DFT-r2SCAN gives SrMn2Co2GaAl2As [P4mm] a calculated density of 5.79 g/cm^3, a cohesion energy of 3.83 eV per atom and a N(EF) of 0.30 per eV per atom.
r2SCAN+rVV10 gives beta-Fe4Se5 a magnetization M of 0.0 Bohr magnetons per atom.